DFT results

With HSE06 on r2SCAN geometries, we obtain for a Ga atom (neighbours O at 1.82, 1.84, 1.86 and 1.89 Å; nearest metal Ga at 3.07 Å; 4.44 Å from the defect) at an O vacancy (charge +1; the missing O was bonded to 1 In and 2 Ga; nearest metals Ga at 1.7 Å, In at 1.8 Å, Ga at 2.8 Å, Zn at 3.3 Å and Ga at 3.4 Å) in amorphous In-Ga-Zn-O (In:Ga:Zn = 1:2:1) (remark: not checked against measurements; a learned potential made the glass; this method's Ga and In couplings were 30 to 70% too small in two measured radicals; the isotropic part lacks core polarization; this form is never the stable one in HSE06) a ⁶⁹Ga isotropic hyperfine coupling constant of 34.4 MHz, a ⁶⁹Ga hyperfine tensor eigenvalue closest to zero of 32.7 MHz, a ⁶⁹Ga HFC tensor principal value of intermediate magnitude of 33.1 MHz and a largest-magnitude principal component of the gallium-69 hyperfine interaction of 37.3 MHz.

Calculations on a Ga atom (neighbours O at 1.80, 1.81 and 1.88 Å; nearest metal In at 2.93 Å; 1.71 Å from the defect) with the most spin in its sphere at an O vacancy (charge +1; the missing O was bonded to 2 In and 1 Ga; nearest metals Ga at 1.7 Å, In at 1.9 Å, In at 2.4 Å, Zn at 3.2 Å and Zn at 3.3 Å) in amorphous InGaZnO<sub>4</sub> cooled from the melt at 3 K/ps with r2SCAN (remark: not checked against measurements; a learned potential made the glass; this method's Ga and In couplings were 30 to 70% too small in two measured radicals; the isotropic part lacks core polarization; this form is never the stable one in HSE06) yield a ⁶⁹Ga isotropic hyperfine coupling constant of 1119 MHz, a ⁶⁹Ga hyperfine tensor eigenvalue closest to zero of 1050 MHz, a ⁶⁹Ga HFC tensor principal value of intermediate magnitude of 1055 MHz and a largest-magnitude principal component of the gallium-69 hyperfine interaction of 1253 MHz.

Calculations on a Ga atom (neighbours O at 1.83, 1.88, 2.03 and 2.20 Å; nearest metal Ga at 2.74 Å; 1.86 Å from the defect) at an O vacancy (charge +1; the missing O was bonded to 3 Ga; nearest metals Ga at 1.6 Å, Ga at 1.9 Å, Ga at 2.1 Å, Zn at 3.2 Å and Ga at 3.2 Å) in a-GaZnO (Ga:Zn = 2:1) with HSE06 on r2SCAN geometries (remark: not checked against measurements; a learned potential made the glass; this method's Ga and In couplings were 30 to 70% too small in two measured radicals; the isotropic part lacks core polarization; this form is never the stable one in HSE06) yield a ⁶⁹Ga isotropic hyperfine coupling constant of 1445 MHz, a ⁶⁹Ga hyperfine tensor eigenvalue closest to zero of 1398 MHz, a ⁶⁹Ga HFC tensor principal value of intermediate magnitude of 1402 MHz and a largest-magnitude principal component of the gallium-69 hyperfine interaction of 1535 MHz.

With r2SCAN, we obtain for a Ga atom (neighbours O at 1.80, 1.82 and 1.86 Å; nearest metal Zn at 3.03 Å; 1.72 Å from the defect) with the most spin in its sphere at an O vacancy (charge +1; the missing O was bonded to 1 In, 1 Ga and 2 Zn; nearest metals Ga at 1.7 Å, Zn at 1.8 Å, Zn at 2.0 Å, In at 2.6 Å and Zn at 3.3 Å) in amorphous In-Ga-Zn-O (In:Ga:Zn = 5:1:6) (remark: not checked against measurements; a learned potential made the glass; this method's Ga and In couplings were 30 to 70% too small in two measured radicals; the isotropic part lacks core polarization; this form is never the stable one in HSE06) a ⁶⁹Ga isotropic hyperfine coupling constant of 574 MHz, a ⁶⁹Ga hyperfine tensor eigenvalue closest to zero of 527 MHz, a ⁶⁹Ga HFC tensor principal value of intermediate magnitude of 529 MHz and a largest-magnitude principal component of the gallium-69 hyperfine interaction of 667 MHz.

Calculations on a Ga atom (neighbours O at 1.86, 1.87, 1.88 and 1.89 Å; nearest metal Ga at 2.98 Å; 3.97 Å from the defect) at an O vacancy holding one H (charge 0; as H on metal; the missing O was bonded to 2 In, 1 Ga and 1 Zn; nearest metals In at 2.0 Å, In at 2.1 Å, In at 2.5 Å, Zn at 2.6 Å and Ga at 3.2 Å) in amorphous In-Ga-Zn-O (In:Ga:Zn = 3:1:1) with HSE06 on r2SCAN geometries (remark: not checked against measurements; a learned potential made the glass; this method's Ga and In couplings were 30 to 70% too small in two measured radicals; the isotropic part lacks core polarization; this form is never the stable one in HSE06) yield a ⁶⁹Ga isotropic hyperfine coupling constant of 45.2 MHz, a ⁶⁹Ga hyperfine tensor eigenvalue closest to zero of 41.8 MHz, a ⁶⁹Ga HFC tensor principal value of intermediate magnitude of 42.0 MHz and a largest-magnitude principal component of the gallium-69 hyperfine interaction of 51.7 MHz.

Calculations on a Ga atom (neighbours O at 1.84, 1.86, 1.88 and 1.88 Å; nearest metal Ga at 3.08 Å; 4.24 Å from the defect) at an O vacancy (charge +1; the missing O was bonded to 3 Ga and 1 Zn; nearest metals Ga at 1.7 Å, Ga at 2.1 Å, Ga at 2.1 Å, Zn at 2.7 Å and Ga at 3.5 Å) in amorphous Ga-Zn oxide (Ga:Zn = 5:1) with r2SCAN (remark: not checked against measurements; a learned potential made the glass; this method's Ga and In couplings were 30 to 70% too small in two measured radicals; the isotropic part lacks core polarization; this form is never the stable one in HSE06) yield a ⁶⁹Ga isotropic hyperfine coupling constant of 73.1 MHz, a ⁶⁹Ga hyperfine tensor eigenvalue closest to zero of 70.0 MHz, a ⁶⁹Ga HFC tensor principal value of intermediate magnitude of 70.2 MHz and a largest-magnitude principal component of the gallium-69 hyperfine interaction of 78.9 MHz.

With LAK on r2SCAN geometries, we obtain for a Ga atom (neighbours O at 1.82, 1.82, 1.86 and 1.88 Å; nearest metal Ga at 2.99 Å; 4.59 Å from the defect) at an O vacancy (charge +1; the missing O was bonded to 1 In, 1 Ga and 1 Zn; nearest metals Ga at 1.6 Å, In at 2.0 Å, Zn at 2.4 Å, Zn at 3.2 Å and Zn at 3.3 Å) in amorphous In-Ga-Zn oxide (In:Ga:Zn = 1:1:2) (remark: not checked against measurements; a learned potential made the glass; the isotropic part lacks core polarization; this form is never the stable one in HSE06) a ⁶⁹Ga isotropic hyperfine coupling constant of 22.3 MHz, a ⁶⁹Ga hyperfine tensor eigenvalue closest to zero of 20.8 MHz, a ⁶⁹Ga HFC tensor principal value of intermediate magnitude of 21.6 MHz and a largest-magnitude principal component of the gallium-69 hyperfine interaction of 24.6 MHz.

Calculations on a Ga atom (neighbours O at 1.83, 1.88 and 1.95 Å; nearest metal Zn at 3.04 Å; 1.77 Å from the defect) with the most spin in its sphere at an O vacancy (charge +1; the missing O was bonded to 3 Ga; nearest metals Ga at 1.8 Å, Ga at 2.4 Å, Ga at 2.8 Å, Ga at 2.9 Å and Ga at 3.1 Å) in amorphous In-Ga-Zn-O (In:Ga:Zn = 1:4:1) with r2SCAN (remark: not checked against measurements; a learned potential made the glass; this method's Ga and In couplings were 30 to 70% too small in two measured radicals; the isotropic part lacks core polarization; this form is never the stable one in HSE06) yield a ⁶⁹Ga isotropic hyperfine coupling constant of 3041 MHz, a ⁶⁹Ga hyperfine tensor eigenvalue closest to zero of 2960 MHz, a ⁶⁹Ga HFC tensor principal value of intermediate magnitude of 2961 MHz and a largest-magnitude principal component of the gallium-69 hyperfine interaction of 3203 MHz.